DFT results

r2SCAN gives Nb2Pd2LiAg (space group Amm2) a calculated density of 8.892 g/cm³, a ⟨dNN⟩ of 2.707 Å, a length of lattice vector a of 4.662 Å, a cell length b of 4.668 Å, a cell length c of 8.813 Å and a mean Nb-site bond distance (CN = 10) of 2.805 Å.

PBEsol+D3(BJ) gives Zn2Al2Se5 (space group P-3m1) a single-crystal elastic constant C33 of 80.87 GPa, a single-crystal elastic constant C44 of 16.78 GPa and a Poisson's ratio νH in the Hill approximation of 0.295.

PBEsol gives GeO8Sr6 (space group Fm-3m, no. 225) a hole eff. mass (directional harmonic avg.) of 1.248 m_0, an isotropic shear modulus μ (Hill approximation) of 57.39 GPa, an E_VRH of 143.6 GPa, a single-crystal elastic constant C11 of 182.6 GPa, a single-crystal elastic constant C12 of 52.96 GPa and a single-crystal elastic constant C44 of 52.90 GPa.

HSE06 predicts that intermetallic TaIrZn (space group Imm2, no. 44) has a ΔEf of -0.42 eV per atom.

GFN1-xTB (tight binding) gives ordered In0.4Ga0.4Al0.2P (space group I-4m2, no. 119) a B0 of 72 GPa.

PBEsol predicts that intermetallic Ba2CaAl (space group P4/mmm, no. 123) has an electron-phonon resistivity at 300 K of 62.7 μΩ cm.

rVV10 gives Sc2Se2Te (space group R3m) (remark: without LO-TO splitting) a highest Γ-point phonon frequency of 265 cm-1.

HSE06 predicts that TiFeCoSi (titanium iron cobalt silicide) (space group F-43m, no. 216) (on the lattice of CrFeCoSi) has a maximum local spin moment of 0.857 Bohr magnetons.